Calculated properties

Hf14Si9Sr in C2/m, middle pair by HSE (remark: doubtful: it includes the strain energy of another functional's geometry) → pair binding energy (negative = bound) 0.057 eV
(110) AgInLaMg surface in F-43m, 12.9 Å thick layer by r²SCAN → specific surface energy 0.8 J/m²
AsPPd10Pt2 in I4/mmm by PET-MAD-S 1.6 (machine-learned potential) → G_VRH 51.98 GPa, isotropic Young's modulus in the Voigt–Reuss–Hill (VRH) scheme 141.7 GPa, maximum phonon frequency at Γ (simulation cell) 295.6 cm⁻¹, alloy formation enthalpy from the P4/mmm parent compounds PtPd5As and PtPd5P 2.413 meV atom⁻¹, Poisson's ratio ν_H in the Hill approximation 0.363, polycrystalline P-wave velocity 4.475 km s⁻¹
Bi2Cs4CuK in R-3m by r²SCAN → formation energy per atom -0.4 eV per atom